Calculated properties

OH-terminated amorphous SiO2 (4.1 OH nm⁻²), reaction O-[C6H15Si]* + MoO2Cl2 → O-MoOCl2(O[C6H15Si])* at a full inhibitor layer of butyl(dimethylamino)dimethylsilane (bound by SiMe2(nBu)(NMe2) + H* → SiC6H15* + C2H7N; 2.1 per nm²), 1.45 nm² surface unit cell; r²SCAN+rVV10 (remark: not checked against measurements; one patch of a glass that a learned potential made; the slab has a lower form); transition-state energy (relative to the separated reactants): 1.34 eV; activation barrier (from the adsorbed state): 1.88 eV; reaction energy (from the separated reactants to the adsorbed products): -0.48 eV
pristine W(110), reaction Hf(NEtMe)4 → C12H31HfN4* + H* (by C-H scission; Hf(NEtMe)4 = tetrakis(ethylmethylamido)hafnium) at a full inhibitor layer of butylphosphonic acid (bound by BuPO3H2 → PC4H10O3* + ½ H2; 5.4 per nm²), less one molecule per cell,, 1.48 nm² surface unit cell; optB88-vdW//r²SCAN+rVV10 (remark: not checked against measurements; a higher saddle may lie on the way; an unconfirmed saddle; the reference layer relaxed to a lower form); transition-state energy (relative to the separated reactants): 1.80 eV; activation barrier (from the adsorbed state): 2.77 eV; shift of the transition-state energy by the inhibitor (inhibited less uninhibited surface, each at its best site): 4.52 eV
a-Si3N4 slab terminated by NH2 (4.3 nm⁻²) and NH (4.3 nm⁻²), reaction RuCpEt(CO)2 → RuC9H10O2* (in which the surface's Si-N bond parts; RuCpEt(CO)2 = dicarbonyl(cyclopentadienyl)(ethyl)ruthenium) at a full inhibitor layer of acetic acid (bound by AcOH + NH2* → C2H3O2* + NH3; 4.3 per nm²), less one molecule per cell,, 1.16 nm² surface unit cell; ωB97M-V//r²SCAN+rVV10 (remark: not checked against measurements; its edge-sharing tetrahedra may be unusually reactive; one patch of a glass that a learned potential made; the slab has a lower form); transition-state energy (relative to the separated reactants): 0.57 eV; activation barrier (from the adsorbed state): 1.50 eV; shift of the transition-state energy by the inhibitor (inhibited less uninhibited surface, each at its best site): 0.13 eV; reaction energy (from the separated reactants to the adsorbed products): -0.87 eV